When a Zn atom (bonded to 5 O; to 4 O without the defect; 3.45 Å from the defect) at an O vacancy holding one H (charge -1; as H on metal; the missing O was bonded to 3 In and 1 Zn; nearest metals In at 1.7 Å, In at 2.3 Å, In at 2.5 Å, In at 2.5 Å and Zn at 3.5 Å) in a-InZnO (In:Zn = 1:1) is calculated with LAK on r²SCAN geometries (remark: such values missed their lab check; a learned potential made the glass; it may ionize in a larger cell; metals trap two of the electrons, and in HSE06 such forms are almost never as stable as charge +1), the ⁶⁷Zn quadrupolar coupling constant C_Q is -8.7 MHz. When a Zn atom (bonded to 5 O at 1.97 to 2.43 Å) in a-GaZnO (Ga:Zn = 1:1) (defect-free, melt-quenched sample 1) is calculated with HSE06 on r²SCAN geometries (remark: such values missed their lab check; a learned potential made the glass), the ⁶⁷Zn quadrupolar coupling constant C_Q is -8.0 MHz.